Calculations on a surface Pd atom (bonded to 9 Pd, and to Si of the adsorbate; level with the adsorbate-free surface's top heavy atom) beside the adsorbed product of the step SiH4 → SiH3* + H* on pristine Pd(111) (θ = 0.95 nm⁻²) with r²SCAN+rVV10 (remark: the product may have lower forms) yield a Pd-Pd bond length (min) of 2.69 angstrom, a longest Pd–Pd bond length of 2.90 angstrom and a distance from surface Pd to the bonded Si atom of the adsorbate of 2.26 angstrom.